Simulation summary

RaHgO₂ (R3̄m) by r2SCAN+rVV10 -> net spin moment 0.0 μB per atom
Al₈C₃N₄ (R3̄m) by r2SCAN+rVV10 -> net spin moment 0.0 μB per atom
Ge₃N₄ (P31c) by r²SCAN -> net spin moment 0.0 μB per atom
Cs2OsO4 (P21/c) by r²SCAN -> net spin moment 0.0 μB per atom
K₃(CO₃)F (R3m) by r²SCAN -> net spin moment 0.0 μB per atom
TlGaO₃ (P6₃/mmc) by r²SCAN -> net spin moment 0.0 μB per atom
RbVB₂O₆ (P2₁/c) by r²SCAN -> net spin moment 0.0 μB per atom
Rb₂PbSnBr₆ (Fm3̄m) by r2SCAN+rVV10 -> net spin moment 0.0 μB per atom
La₃Hg₄Ge (I4/mcm) by r²SCAN -> net spin moment 0.0 μB per atom
Ba₃BeO₃Te (P6₃/mmc) by r²SCAN -> net spin moment 0.0 μB per atom
K₂InAlF₈ (P1) by r²SCAN -> net spin moment 0.0 μB per atom
(HF)3(NF3) (P1) by r2SCAN+D4 -> net spin moment 0.0 μB per atom
KTi3Bi3Te (Fmm2) by r²SCAN -> net spin moment 0.0 μB per atom
CsSrAs (Pnma) by HSE06+D3 -> net spin moment 0.0 μB per atom
Zr₄CuP (P4/mcc) by r²SCAN -> net spin moment 0.0 μB per atom
HfZr2N3 (I4/mmm) by r²SCAN -> net spin moment 0.0 μB per atom